First-principles data

Q: What does DFT (LDA) give for RuAu3Al4 [P4/mmm] (on the lattice of RuPt3Al4)?
A: The density of states within about 0.2 eV of the Fermi level is 0.358 states/eV per atom.